Simulation summary

Ni2CuIn4 in R-3m, rhombohedral; MACE-MPA-0 (machine-learned potential); enthalpy of formation: -0.04 eV atom⁻¹
Rh4PtNi in Pm, monoclinic; PBEsol; enthalpy of formation: 0.06 eV atom⁻¹